First-principles data

ScTi₂Pd₂In₃ in Amm2 by r2SCAN meta-GGA => relative energy of the lowest-lying non-altermagnetic spin structure (lowest altermagnet taken as zero) 2.1 meV per magnetic atom
Hf₂WFe₅B₂ in P4/mbm by r2SCAN meta-GGA => relative energy of the lowest-lying non-altermagnetic spin structure (lowest altermagnet taken as zero) 0.6 meV per magnetic atom
Ti₄V₃Cr₅ in Amm2 by r2SCAN meta-GGA => relative energy of the lowest-lying non-altermagnetic spin structure (lowest altermagnet taken as zero) 1.1 meV per magnetic atom
R-manganese dioxide by r²SCAN+U => relative energy of the lowest-lying non-altermagnetic spin structure (lowest altermagnet taken as zero) 3.5 meV per magnetic atom
Ta₂Co₂Pd in P4/mbm by r2SCAN meta-GGA => relative energy of the lowest-lying non-altermagnetic spin structure (lowest altermagnet taken as zero) 2.8 meV per magnetic atom
Pd3InO6 in Cmmm by r2SCAN meta-GGA => relative energy of the lowest-lying non-altermagnetic spin structure (lowest altermagnet taken as zero) 0.5 meV per magnetic atom